{"compound": "amorphous InGaZnO_x (In/Ga/Zn molar ratio 5/1/6)", "system": "In atom (bonded to 6 O; 3.81 Å from the defect) at an O vacancy (charge 0; the missing O was bonded to 4 In; nearest metals In at 1.5 Å, In at 2.1 Å, In at 2.2 Å, In at 2.6 Å and Zn at 3.7 Å)", "method": "LAK on r2SCAN geometries", "remark": "such values missed their lab check, which had only other elements; a learned potential made the glass", "C_Q(¹¹⁵In) [MHz]": 280}